First-principles data

When the reaction TiCl4 → TiCl3* + Cl* (dissociative adsorption) on 0.25 ML O(hcp)/Ru(0001) in the (2×2) phase (1.01 nm² cell) is calculated with RPBE//r2SCAN+rVV10 (remark: r2SCAN+rVV10 missed its lab check on barriers; the saddle may be that of another motion), the activation barrier (from the adsorbed state) is 0.30 eV, the transition-state energy (relative to the separated reactants) is -0.09 eV and the reverse barrier is 0.04 eV.
We ran r2SCAN+rVV10 on MoOCl4 adsorbed on clean Pt(111) surface (1.07 nm² cell) (remark: its electronic state is in doubt) and found that its shortest distance from the molecule's Mo to the surface's Pt is 2.64 Å, its shortest distance from the molecule's Cl to the surface's Pt is 2.38 Å, its elongation of the molecule's most stretched Mo-Cl bond on adsorption is 17 % and its net Bader charge of the adsorbed molecule is -0.32 e.
We ran DFT-r2SCAN on N on Si's site with added H near the interface of Al2O3 on Si(001) (3.5 Å into the Si from interface 1, the upper (001) face of Si against Al2O3) (remark: one site in one model; the passivant doesn't stay bonded at the defect; not checked against measurements) and found that its binding energy (positive if bound) relative to interstitial H 7.9 Å into the Si (Fermi level at mid-gap of Si) is 2.18 eV and its binding energy (positive if bound) relative to interstitial H 7.9 Å into the Si (Fermi level at the CBM of Si) is 2.01 eV.
When the reaction 1/2 H2(g) → H(surface) on H-covered bixbyite In$_2$O$_3$(111) (2.3 H/nm², initially bare) (1.78 nm² cell) is calculated with r2SCAN+rVV10 (remark: not checked against measurements; electrons probably enter the slab's conduction band, so it's sensitive to the cell and method), the mean reaction energy (from zero up to this coverage) is -0.60 eV.
When POF$_3$* dissociation to PF$_3$* + O* at the (110) surface of molybdenum is calculated with RPBE//rev-vdW-DF2 (remark: not checked against measurements), the reaction energy (each species adsorbed separately) is -1.40 eV.
When the reaction O-H* + Hf(OtBu)4 → O-Hf(OtBu)3* + tBuOH (Hf(OtBu)4 = tetrakis(tert-butoxo)hafnium) at a full inhibitor layer of (dimethylamino)trimethylsilane (bound by SiMe3(NMe2) + H* → SiC3H9* + C2H7N; 2.8 per nm²), less one molecule per cell, on amorphous SiO2 with 4.1 OH per nm² (1.45 nm² cell) is calculated with r2SCAN+rVV10 (remark: one patch of a glass that a learned potential made; the slab has a lower form), the reacting H-O distance at the transition state (shorter of two) is 1.14 Å, the reacting H-O distance at the transition state (longer of two) is 1.30 Å, the reacting Hf-O distance at the transition state (shorter of two) is 2.12 Å and the reacting Hf-O distance at the transition state (longer of two) is 2.41 Å.
When a Ta dopant on a Hf site in 1T-HfS$_2$ (with the pure elements as reservoirs) is calculated with DFT-HSE06 (remark: a hybrid suits this metal reservoir poorly; not checked against measurements), the formation energy with Fermi level in mid gap is 1.83 eV, the most stable charge with Fermi level in mid gap is 1 e, the formation energy with Fermi level at valence band top (charge +1) is 0.91 eV, the formation energy with Fermi level at valence band top (charge 0) is 2.39 eV and the formation energy with Fermi level at valence band top (charge -1) is 4.10 eV.
We ran ωB97M-V/C-PCM//B3LYP-D4 on the aqueous cleavage of the B-O bond of [B(OH)F2-OSiH3]⁻ (a cluster model of borosilicate glass) by acid hydrolysis with H3O⁺ (3 further explicit waters, etchant at 1 mol/L, dissociative path) (remark: this method missed its lab check; the change with temperature is unreliable; rough, as its top isn't a saddle) and found that its log10 of the Eyring rate per bond in s⁻¹ (80 °C, 1 mol/L of etchant) is 6.2 and its log10 of the Eyring rate per bond in s⁻¹ (160 °C, 1 mol/L of etchant) is 5.8.
We ran harmonic transition-state theory on optB88-vdW//rev-vdW-DF2 on loss of one H atom from adsorbed CNH to the surface, forming CN* and H*, on Al-terminated RuAl(100) (remark: the same calculation in rev-vdW-DF2 missed its lab check on barriers; a much lower path may exist) and found that its log10 of the forward rate constant in s⁻¹ (200 °C) is 0.3, its log10 of the forward rate constant in s⁻¹ (300 °C) is 2.7, its log10 of the forward rate constant in s⁻¹ (400 °C) is 4.4 and its log10 of the backward rate constant in s⁻¹ (300 °C, per site at unit coverages) is -3.4.
We ran r2SCAN+rVV10 on OH-bearing a-InGaZnO$_4$ + 3.4 HF(ads)/nm² in a rearranged geometry (1.16 nm² cell) (remark: a rebuilt layer, which a real surface needn't reach; from a provisional projection; one patch of a glass that a learned potential made) and found that its mean F-Ga ICOHP (added F bonded to 1 Ga) is -5.90 eV and its mean F-Ga bond order ICOBI (added F bonded to 1 Ga) is 0.52.
We ran r2SCAN+rVV10 on the reaction O-H* + AlMe2(OiPr) → O-AlMe(OiPr)* + CH4 (AlMe2(OiPr) = isopropoxodimethylaluminium) at a full inhibitor layer of (dimethylamino)trimethylsilane (bound by SiMe3(NMe2) + H* → SiC3H9* + C2H7N; 2.7 per nm²) on amorphous Al$_2$O$_3$ with 7.2 OH per 100 Å² of surface (1.11 nm² cell) (remark: not checked against measurements; one patch of a glass that a learned potential made; the slab has a lower form) and found that its transition-state energy (relative to the separated reactants) is -0.11 eV, its activation barrier (from the adsorbed state) is 1.21 eV, its shift of the transition-state energy by the inhibitor (inhibited less uninhibited surface, each at its best site) is 1.79 eV, its reaction energy (from the separated reactants to the adsorbed products) is -2.28 eV and its reaction energy (from the separated reactants to the separated products) is -2.13 eV.
When atomic Cl adsorbed on Si-terminated C54-TiSi2(111) precovered with 10.3 Cl per nm² (1.36 nm² cell) is calculated with rev-vdW-DF2 (remark: the surface itself rearranges; the layer rearranges into a lower form than its reference; the layer has a lower arrangement that the search missed; may include a further rebuilding of the surface), the net Bader charge on the adsorbate is -0.67 e, the work function change on adsorption is 0.00 eV and the highest harmonic wavenumber of the adsorbate is 289 cm-1.
We ran B2GP-PLYP-D3(BJ)//ωB97X-D3(BJ) on the gas-phase dissociative ionization e⁻ + AuCl(PMe3) → Au(PMe3)⁺ + Cl + 2 e⁻ (remark: not checked against measurements) and found that its thermochemical threshold energy at 0 K is 10.21 eV.
When a 4-atom W cluster on bare β-Mo2N(001) (unreacted with the surface) is calculated with RPBE (remark: the same calculation in r2SCAN+rVV10 missed its lab check; rests on an intact structure that is metastable against reacting with the surface), the energy of the heaped or upright form less the flat-lying form is 1.21 eV.
We ran B2GP-PLYP-D3(BJ)//ωB97X-D3(BJ) on the ion-pair process e⁻ + FeI(CO)$_4$ → [FeI(CO)$_3$]⁻ + [CO]⁺ + e⁻ (gas phase) (remark: not checked against measurements; the double hybrid and the other functionals disagree; a ground state's spin is unsure; spin-contaminated) and found that its thermochemical threshold energy at 0 K is 13.32 eV.
When gaseous P(NH2)3 (name: triaminophosphine) is calculated with CCSD(T)//ωB97X-D3(BJ) (remark: not checked against measurements), the vertical ionization energy is 8.51 eV and the adiabatic ionization energy is 7.60 eV.
When N$_2$O on clean MgO(100) (coverage 0.71 per nm², intact) is calculated with r2SCAN+rVV10, the adsorption energy (negative if bound) is -0.33 eV.
When delta-HfN is calculated with DFT-r2SCAN, the lattice constant a is 4.525 Å. When it is measured, a = 4.518 Å (fcc).
We ran DFT-HSE06 on a Si dopant on a Te site in alpha-As$_2$Te$_3$ [C2/m, No. 12] (on the 4i site with 3 As neighbours at a mean 2.82 Å) (remark: a lower state may be missing; spin-orbit coupling matters here, and is left out; this method missed its lab check) and found that its transition level above valence band (0/-2) is 0.30 eV and its transition level below conduction band (0/-2) is 0.46 eV.
When a vacant Ga site complexed with a B dopant on a Ga site in wurtzite GaN [P6$_3$mc, No. 186] (net spin 3 μB at charge 0 and 2 μB at charge -1, in a metastable form at charge -1) is calculated with DD-r2SCAN (remark: the spin is unsure), the transition level above valence band (0/-1) is 1.74 eV and the transition level below conduction band (0/-1) is 1.95 eV.
When the [001]-oriented step edge on the (110) face of cubic Cu [Fm-3m, No. 225] (unreconstructed, one layer high) is calculated with LDA on rescaled PBEsol geometries (remark: the same calculation in r2SCAN+rVV10 missed its lab check), the step formation energy per length (extrapolated to an isolated step from terraces 3.8 to 13.9 Å wide) is 48.2 meV/Å.
When antipolar orthorhombic (Pbca) Hf0.5Zr0.5O2 with Si on 3.12% of the cation sites and uncompensated vacancies on 1.56% of the O sites (stress-free, one quasi-random Zr16Hf15SiO63 cell) is calculated with r2SCAN+rVV10, the effective coordination number of Si is 4.7, the mean bond length of Si is 1.769 Å, the effective coordination number of Hf is 6.7, the mean bond length of Hf is 2.134 Å, the effective coordination number of Zr is 6.7 and the mean bond length of Zr is 2.145 Å.
When the aqueous cleavage of the Ge-O bond of Ge(OH)3-OH by HCl (3 further explicit waters, etchant at 1 mol/L, its parts already together, associative path) is calculated with ωB97M-V/SMD//B3LYP-D4 (remark: this method missed its lab check), the electronic energy of the reactant complex relative to the separated reactants is -50.3 kJ/mol, the electronic energy of the first transition state relative to the separated reactants (Ge-Cl forms) is -40.8 kJ/mol, the electronic energy of the first intermediate relative to the separated reactants (adduct) is -45.3 kJ/mol, the electronic energy of the second transition state relative to the separated reactants (H transfer) is -43.8 kJ/mol, the electronic energy of the second intermediate relative to the separated reactants (adduct) is -51.9 kJ/mol and the electronic energy of the third transition state relative to the separated reactants (Ge-O breaks) is -35.5 kJ/mol.
We ran r2SCAN-D4//ωB97X-D3(BJ) on the gas-phase addition MoO2F2 + SiH4 → MoH(O)(SiH3O)F2 (remark: not checked against measurements) and found that its activation enthalpy at 298 K (from separated reactants, singlet path) is 63.8 kJ/mol.